{"compound": "gas-phase abstraction Cu(iPr-amd) + NH₂ → Cu(CH₃CH(CH₃)NC(CH₂)NCH(CH₃)CH₃) + NH₃", "system": "iPr-amd: N,N'-diisopropylacetamidinate", "method": "ωB97X-D3(BJ)", "C–H bond distance (reacting bond, first reactant) [Å]": 1.10, "Mayer's bond order for the reacting carbon-hydrogen bond in the first-listed reactant": 0.94, "Hirshfeld partial charge on the Cu atom of the first reactant [e]": 0.36, "Hirshfeld charge q(C) at the first reactant's reaction site [e]": -0.11}
{"compound": "slab model of the monoclinic HfO₂ (-111) surface (P21/c, free-standing, 6 cation layers)", "system": "with 2 H2O taken up on each face, doped with 1 Ti for Hf per 44 Å² cell, dopants in the outermost cation layer", "method": "LDA on r2SCAN+rVV10 geometries", "remark": "not checked against measurements", "solution energy relative to rutile TiO₂ and monoclinic HfO₂ [eV per Ti]": 0.210}
{"compound": "cubic diamond (C)", "system": "defect pair of the H interstitial and a substitutional Be dopant, charge 0, Cs symmetry, atom: the defect's Be, with 1 H and 4 C as neighbours", "method": "r2SCAN meta-GGA", "remark": "may depend on the cell's size and k-points", "single-atom spring constant k_max along the stiffest direction with all other atoms clamped [eV/Å²]": 39.3, "self-force constant along the middle principal axis with the rest of the lattice frozen [eV/Å²]": 30.6, "on-site IFC (softest axis, other atoms fixed) [eV/Å²]": 9.22}
{"compound": "subsurface interstitial O beneath the Mo/Si-terminated tetragonal MoSi₂(110) surface", "system": "the most weakly bound atom of an adsorbed layer of 5.6 O atoms/nm² (3 per cell), with the others left on the surface, most stable site up to 2.15 Å deep", "method": "BEEF-vdW on rescaled rev-vdW-DF2 geometries", "remark": "the same calculation in rev-vdW-DF2 missed its lab check on pure metals; metastable, as a structure with another adatom moved lies lower", "energy relative to adsorbed O [eV]": 1.77}
{"compound": "NH2 adsorbed on Ru(0001) precovered with 11.8 F per nm²", "system": "1.02 nm² cell", "method": "rev-vdW-DF2", "Bader net charge Q_ads [e]": -0.08, "ΔWF on adsorption [eV]": -0.36, "highest harmonic vibrational frequency of the adsorbate [1/cm]": 3256}
{"compound": "the gas-phase dissociation AsH(NEtMe)2⁻ → AsH(NEtMe) + NEtMe⁻", "method": "ωB97M-V//ωB97X-D3(BJ)", "remark": "not checked against measurements; the ion is at best metastable", "energy of dissociation at 0 K [eV]": 1.14}
{"compound": "interstitial-type B defect near the boundary of non-crystalline HfO₂ on non-crystalline InGaZn₄O₇", "system": "1.3 Å into the amorphous InGaZn4O7 from interface 2, bonded to 4 O at charge +3", "method": "HSE06 hybrid DFT", "remark": "one site in one model", "net spin polarization N↑ − N↓ in charge state +3 [μ_B]": 0.00, "shortest bond distance from the B atom, to a neighbouring O, charge state +3 [Å]": 1.415, "IAO charge on the boron atom (q = +3) [e]": 0.50}
{"compound": "B3 AlP", "system": "Pt interstitial", "method": "HSE06 hybrid DFT", "remark": "a lower state may be missing; spin-orbit coupling matters here, and is left out; less sure for a partly filled d or f shell; a charge may not be stable; this method missed its lab check", "(+2/+1) defect level above the top of the valence band [eV]": 0.11, "(+2/+1) defect level below the bottom of the conduction band [eV]": 2.18}
{"compound": "CoCl adsorbed on (100)-oriented, Co/Si-terminated CoSi after prior adsorption of 3.4 N(CH₃)₂ per nm²", "system": "1.17 nm² cell", "method": "RPBE//rev-vdW-DF2", "remark": "the same calculation in rev-vdW-DF2 missed its lab check on clean surfaces", "ΔE_f (vs. Co(s), HCl(g), H₂(g)) [eV]": -0.68, "adsorption energy penalty vs. the clean surface (positive = weaker binding) [eV]": -0.09}
{"compound": "fluorinated monoclinic HfO2(-111), with 18.3 F per nm²", "system": "surface Hf atom (bonded to 4 F and 4 O; 2.3 Å below the adsorbate-free surface's top heavy atom) beside intact adsorbed HF, coverage 0.76 per nm²", "method": "r2SCAN ΔSCF on r2SCAN+rVV10 geometries", "remark": "its lab check passed, but had no case like this; the surface is metastable, as it has a lower form; a bond of the surface opens; less sure for a transition metal in a compound", "Hf 4f7/2 CLS relative to the substrate component [eV]": 1.25, "ΔBE_initial(Hf 4f7/2) vs. substrate peak [eV]": 0.95, "relaxation contribution to the Hf 4f7/2 chemical shift with respect to the substrate peak [eV]": 0.30}
{"compound": "reactant complex of the gas-phase oxidative addition Rh(EtCp) + H2S → RhH(EtCp)(SH)", "system": "triplet", "method": "ωB97X-D3(BJ)", "r(S–H) of the scissile bond [Å]": 1.35, "MBO of the S–H bond that breaks in the reaction": 0.94, "Rh-S internuclear distance for the bond formed in going from reactants to products [Å]": 2.32, "Mayer bond order for the rhodium–sulfur bond established in the course of the reaction": 0.63, "Rh-H internuclear distance for the bond formed in going from reactants to products [Å]": 3.01, "Mayer bond order for the rhodium–hydrogen bond established in the course of the reaction": 0.00}
{"compound": "iridium silicide (IrSi)", "space_group": "Pnma, #62", "system": "MnP-type structure, axes b < a < c, in tension along [010], other stresses relaxed", "method": "r2SCAN meta-GGA", "volumetric strain at a tensile strain of 15% [%]": 4.1}
{"compound": "bare, unpassivated NiSi(010) (space group No. 62, Pnma setting, b shortest)", "system": "surface Si atom (bonded to 4 Ni and Si, and to C of the adsorbate; level with the adsorbate-free surface's top heavy atom) beside intact adsorbed Ru(EtCp)2, coverage 0.44 per nm²", "method": "PBEsol ΔSCF on r2SCAN+rVV10 geometries", "remark": "its lab check passed, but had no case like this; the thin slab distorts; the surface is metastable, as it has a lower form; partly dissociated, with a bond stretched by over 18%", "E_B(Si 2p3/2) (E_F = 0, calibrated to one experimental line) [eV]": 99.64, "Si 2p3/2 CLS relative to the substrate component [eV]": -0.13}
{"compound": "indium oxide (In₂O₃)", "space_group": "Ia-3, #206", "system": "bixbyite-type structure, in shear on (011) along [1-11], other stresses relaxed", "method": "r2SCAN meta-GGA", "change in volume when sheared to 1.4% strain [%]": 0.0, "change in volume when sheared to 3.5% strain [%]": 0.0, "change in volume when sheared to 7% strain [%]": -0.1, "change in volume when sheared to 10.5% strain [%]": -0.2, "change in volume when sheared to 14% strain [%]": -0.3, "change in volume when sheared to 17.5% strain [%]": -0.4}
{"compound": "HfZrO4", "space_group": "Pc", "system": "Sr on Hf's site next to Ta on Hf's site, polar orthorhombic phase, Hf and Zr in alternate (001) planes, charge 0, spin 1/2, about C1 symmetry, nucleus: O with 2 Hf at 2.03 to 2.14 Å and 1 Zr at 2.16 Å, 4.56 Å from the atom with the most spin", "method": "DD-PBE0 on HSE06 geometries", "remark": "this charge is never the stable one", "¹⁷O A_iso [MHz]": -2.89, "¹⁷O dipolar hyperfine coupling T (A∥ = a_iso + 2T) [MHz]": -3.25, "electric quadrupole interaction constant eQV_zz/h of O-17 [MHz]": 1.50, "Voronoi spin population of the atom [electrons]": 0.018}
{"compound": "amorphous ZrF₄", "system": "reaction Zr(acac)3* + F* + Sn(acac)2(g) → Zr(acac)4* + SnF(acac)(g) at a top Zr atom (originally bonded to 6 F), 1.39 nm² cell", "method": "r2SCAN+rVV10", "remark": "not checked against measurements; a state may be metastable; crowded by its periodic images; one site of one small amorphous model", "reaction energy of the ligand's uptake [eV]": 0.73}
{"compound": "SiO₂(101) (α-cristobalite, 4.9 single silanols/nm²)", "system": "band of the antisymmetric deformation of CH3 bonded to Hf (mixed with the bend of CH bonded to two C and Hf; 2 modes per cell) at the reacting site after the step O-H* + Hf(MeCp)2Me(OMe) → O-Hf(MeCp)Me(OMe)* + MeCpH, 1.6 nm² cell", "method": "DFT (PBEsol)", "remark": "not checked against measurements; the product may have lower forms", "infrared intensity per cell for polarization perpendicular to the surface [km/mol]": 1.8}
{"compound": "ferroelectric orthorhombic (Pca2_1) ZrO₂(001) sandwiched between CoAl(110) electrodes under short-circuit conditions", "system": "8 cation planes thick, CsCl-type CoAl strained to fit the film, abrupt single-domain model, polarization counted from cubic fluorite, polarized from bottom to top, with one O moved from the film's outermost layer into the electrode at the top interface, one per 80 Å², neutral cell", "method": "r2SCAN+rVV10", "remark": "not checked against measurements; the electrode is strained by up to 6.5%", "post-relaxation distance from the vacant lattice site to the closest Zr [Å]": 1.79, "post-relaxation distance from the vacant lattice site to the closest O [Å]": 1.72, "post-relaxation distance from the vacant lattice site to the closest Al [Å]": 2.53, "relaxed distance from the displaced O to its nearest Co neighbor [Å]": 1.93, "relaxed distance from the displaced O to its nearest Al neighbor [Å]": 1.89}
{"compound": "4H-SiC", "space_group": "P63mc", "system": "F on C's site next to vanadium (V, which isn't a vacancy) on Si's site, 4H polytype, charge +3, spin 1/2, on the quasi-cubic site of C and the quasi-cubic site of Si, about C1 symmetry, nucleus: Si with 4 C at 1.86 to 1.90 Å, 3.23 Å from the atom with the most spin", "method": "r2SCAN on HSE06 geometries", "Voronoi spin population of the atom [electrons]": 0.006}
{"compound": "O-deficient site (V_O) with added S close to the a-Al₂O₃/a-In₃GaZn₂O₈ interface", "system": "0.4 Å into the amorphous In3GaZn2O8 from interface 1", "method": "TASK", "remark": "one site in one model; the glass itself may hold the carrier; the passivant doesn't stay bonded at the defect; includes a wider rearrangement of the stack; an unsure charge correction; its depth differs with its charge; the same calculation in HSE06 missed its lab check", "(+6/+4) charge transition level above the VBM of amorphous In₃GaZn₂O₈ [eV]": 1.23, "(+6/0) charge transition level above the VBM of amorphous In₃GaZn₂O₈ [eV]": 0.97}
{"compound": "product complex of the gas-phase reaction Mo(N(CH3)2)4 + Si(NH2)4 → Mo(N(CH3)2)3(NH2) + Si(NH2)3(N(CH3)2)", "system": "singlet; second reactant: a molecular model of an amino group; surface modeled: silicon nitride", "method": "PBE0-D3(BJ)//ωB97X-D3(BJ)", "remark": "not checked against measurements; spin-contaminated", "H − H(separated reactants) at 298 K [kJ mol⁻¹]": -3.6}
{"compound": "amorphous In-Ga-Zn oxide (In:Ga:Zn = 1:4:1)", "system": "O atom (bonded to 3 Ga and 1 Zn at 1.84 to 2.19 Å), defect-free, quenched sample 4", "method": "HSE06 on r2SCAN geometries", "remark": "such values missed their lab check; a learned potential made the glass", "C_Q(¹⁷O) [MHz]": 3.57}
{"compound": "GaF₃(01-12) slab at its fivefold-coordinated site", "system": "ligand transfer F* + HCOOH → HCOO* + HF, which hands HCOO to a top Ga atom (originally bonded to 5 F), 2.01 nm² cell", "method": "transition-state theory on r2SCAN+rVV10", "remark": "this method missed its lab check on barriers; a lower path may exist", "log10 k (k in s⁻¹) at 150 °C, starting from the adsorbed state": -2.2, "log10 k (k in s⁻¹) at 250 °C, starting from the adsorbed state": 0.6, "log10 k (k in s⁻¹) at 350 °C, starting from the adsorbed state": 2.4}
{"compound": "amorphous InGaZnO4 (cooled at 270 K/ps)", "system": "H atom (neighbours Ga at 1.62 Å (which has 3 O), Zn at 2.09 Å (3 O), In at 2.30 Å (5 O); nearest O at 2.63 and 2.71 Å) at an O vacancy holding one H (charge 0; as H on metal; the missing O was bonded to 2 In, 1 Ga and 1 Zn; nearest metals Ga at 1.8 Å, Zn at 2.0 Å, In at 2.3 Å, In at 3.6 Å and In at 3.7 Å)", "method": "HSE06 on r2SCAN geometries", "remark": "not checked against measurements; a learned potential made the glass; this form is never the stable one in HSE06", "isotropic hyperfine constant A_iso of ¹H [MHz]": 3.0, "principal ¹H hyperfine coupling constant of least magnitude [MHz]": 2.1, "principal ¹H hyperfine coupling constant of intermediate magnitude [MHz]": 2.4, "¹H hyperfine coupling tensor principal component (largest in magnitude) [MHz]": 4.5}
{"compound": "reaction cyclo[C(CCH2)CCHCHCH]* → cyclo[CCCHCHCH]* + CH2C* on Co/Si-terminated CoSi2(110)", "method": "harmonic transition-state theory on r2SCAN+rVV10//rev-vdW-DF2", "remark": "the same calculation in rev-vdW-DF2 missed its lab check on barriers; the barrier may be too low, as DFT didn't follow the whole path", "200 °C forward rate constant, log10(k/s⁻¹)": -6.2, "300 °C forward rate constant, log10(k/s⁻¹)": -2.8, "400 °C forward rate constant, log10(k/s⁻¹)": -0.3}
{"compound": "interstitial In near the interface of amorphous SiO2 on amorphous InGaZnO4 (model 2)", "system": "3.7 Å into the amorphous SiO2 from interface 2, bonded to 4 O at charge +3, bonded to 1 O at charge +1", "method": "HSE06 hybrid DFT", "remark": "one site in one model; includes a wider rearrangement of the stack; not converged with the cell's size; an unsure charge correction; this method missed its lab check", "(+3/+1) charge transition level above the VBM of amorphous InGaZnO₄ [eV]": 2.62, "(+3/+1) charge transition level below the CBM of amorphous InGaZnO₄ [eV]": 0.00, "(+3/+1) charge transition level above the VBM of amorphous SiO₂ [eV]": 3.55, "(+3/+1) charge transition level below the CBM of amorphous SiO₂ [eV]": 3.92}
{"compound": "cyclo[CH(SiI₃)CHCHCHCH] ring on Si-terminated ZrSi₂(021) with lattice constants c < a < b", "method": "detailed balance with unit sticking on optB88-vdW//rev-vdW-DF2", "remark": "the same calculation in rev-vdW-DF2 missed its lab check on binding energies", "desorption rate constant at 200 °C, log10(k/s⁻¹)": 1.6, "desorption rate constant at 300 °C, log10(k/s⁻¹)": 4.8, "desorption rate constant at 400 °C, log10(k/s⁻¹)": 6.9}
{"compound": "isolated neutral Lu–Lu diatomic system", "system": "lowest electronic state found, classical scattering by the repulsive part of the potential, by centre-of-mass energy", "method": "scalar-relativistic r2SCAN", "remark": "not checked against measurements", "σ_m at 100 eV [Å²]": 5.03, "σ_m at 300 eV [Å²]": 3.36, "σ_m at 1000 eV [Å²]": 2.05, "σ_m at 3000 eV [Å²]": 1.22}
{"compound": "aluminum nitride (AlN)", "system": "defect pair of a Ti dopant on an Al site and a Ca dopant on an Al site, charge +1, spin 1/2, about C1 symmetry, nucleus: Ca with 5 N at 2.16 to 2.84 Å, part of the defect, 2.21 Å from the atom with the most spin", "method": "PBEsol on HSE06 geometries", "remark": "the isotropic part lacks core polarization", "⁴³Ca Fermi-contact hyperfine constant [MHz]": 4.20, "anisotropic ⁴³Ca hyperfine constant b (A∥ = a + 2b) [MHz]": -8.90}
{"compound": "short-circuited Mo(110)/wurtzite Al₀.₆₇Sc₀.₃₃N(0001)/Mo(110) capacitor", "system": "8 cation planes thick, ordered alloy with zigzag chains of the rarer cation, bcc Mo strained to fit the film, single domain, with Ga in place of all the outermost cations at its top interface, polarized toward the top interface, at the interface that the polarization points away from", "method": "r2SCAN+rVV10", "remark": "not checked against measurements", "d_int (last cation plane of the film to first plane of the electrode) [Å]": 2.55, "corrugation of the electrode plane nearest the film [Å]": 0.29, "area-normalized Bader charge of the adjacent half-electrode [e/nm²]": 3.51, "Bader atomic charge averaged over the film's outermost N atoms [e]": -2.02, "maximum vertical offset Δz of the film's N from its outermost cations (positive toward the electrode) [Å]": 0.87}
{"compound": "the gas-phase dissociative ionization e⁻ + MgCpPh → MgPh + Cp⁺ + 2 e⁻", "method": "B2GP-PLYP-D3(BJ)//ωB97X-D3(BJ)", "remark": "not checked against measurements", "thermochemical reaction threshold ΔE(0 K) [eV]": 11.80}
{"compound": "Zn₄SeS₃", "space_group": "P-43m, #215", "system": "Cr dopant on a Zn site, an ordered alloy", "method": "HSE06 hybrid DFT", "remark": "this method missed its lab check on levels", "PL FWHM (300 K, electron capture, initial charge +1) [eV]": 0.38}